DFT results

Mg13Al16 in I-43m was studied in r2SCAN, where its G-modulus equals 17 GPa and its Young's modulus (Y) equals 45 GPa.
LiScHf4Zr15O39 in P1 was studied in r2SCAN, where its G-modulus equals 92 GPa and its Young's modulus (Y) equals 239 GPa.
Sm4RhSn4 in C2/m was studied in PBEsol, where its G-modulus equals 37 GPa and its Young's modulus (Y) equals 97 GPa.
Co5NiGeSi in Pmmn was studied in r2SCAN, where its G-modulus equals 84 GPa and its Young's modulus (Y) equals 223 GPa.
Within r2SCAN, Pd5ZnSe in P4/mmm is found to have a G-modulus of 52 GPa and a Young's modulus (Y) of 140 GPa.
Within PBEsol, Zr3Pd2N2 in R-3m is found to have a G-modulus of 54 GPa and a Young's modulus (Y) of 149 GPa.
KMo2O4 in P-1 was studied in r2SCAN, where its G-modulus equals 47 GPa and its Young's modulus (Y) equals 122 GPa.
BaRh8Ga6Bi2 in Immm was studied in r2SCAN, where its G-modulus equals 26 GPa and its Young's modulus (Y) equals 72 GPa.